With DFT (PBEsol), we obtain for CsIBr (C2/m) (C2/m order with 50% unlike pairs) a total energy with respect to the Cm configuration with 100% unlike-atom pairs of -46.64 meV/atom.